Within MACE-MPA-0 (machine-learned potential), SiGe (C2/c) (at 0.5 GPa) is found to have a volume of 21.6 Å³/atom.